First-principles data

Compound	Space group	Functional	V/N [Å^3/atom]
Y2Hg2In	P4/mbm	PET-MAD-S 1.6 (machine-learned potential)	25.7